DFT results

crystal; space group; theory; density of electronic states g(E) within roughly 0.2 eV on either side of the Fermi level [states/eV per atom]; orientationally averaged unscreened plasma frequency [eV]; in-plane Drude plasma frequency [eV]; bare c-axis plasma frequency ω_p,c [eV]; directionally averaged resistivity–mean free path product [10⁻¹⁶ Ω m²]; in-plane ρλ product [10⁻¹⁶ Ω m²]
BaMgAu2Zn; I-4m2; r2SCAN; 0.401; 4.627; 4.986; 3.807; 17.32; 14.65